First-principles data

When Sc6ON5 (space group C2/m) is calculated with r2SCAN meta-GGA, the elastic constant (C44) is 160 GPa, the elastic constant (C55) is 160 GPa, the elastic constant (C66) is 164 GPa, the elastic constant (C15) is 6.3 GPa, the elastic constant (C25) is -5.0 GPa and the elastic constant (C35) is 0.7 GPa.

When tin-119 Mössbauer spectra of Ru5SnTi4 (space group P4/mmm) is calculated with r2SCAN meta-GGA, the isomer shift against CaSnO3 or SnO2 (Sn) is 1.20 mm/s, the quadrupole splitting (Sn) is 0.60 mm/s, the field gradient Vzz (Sn) is -7.25 ×10²¹ V/m² and the field gradient's asymmetry (Sn) is 0.00.

When Mg6HgPb2 (space group P-62m) is calculated with r2SCAN meta-GGA, the mean Bader basin volume (Mg) is 8.4 Å³, the mean Bader basin volume (Hg) is 52.9 Å³ and the mean Bader basin volume (Pb) is 53.1 Å³.

When GaNaO6Se2 (space group Pnma) is calculated with HSE06 hybrid DFT, the theoretical least direct gap is 5.05 eV and the theoretical band gap with spin-orbit coupling is 5.04 eV.